Q: What does PET-MAD-S 1.6 (machine-learned potential) give for tetragonal HgTl2ClF (space group I-4m2, No. 119) (remark: doubtful: the cell and its end members may not have kept one structure)?
A: The alloy formation enthalpy from the I4/mmm parent compounds HgTl2F2 and HgTl2Cl2 is 100.8 meV per atom.